When H-decorated B_Si near the interface of SiO2 on Si(001), interface model 2 (z = 0.6 Å into amorphous SiO2, with z = 0 at interface 1) is calculated with HSE06 hybrid DFT (remark: one site in one model; shallow levels aren't counted), the q for all E_F within the Si band gap is 0.00 e.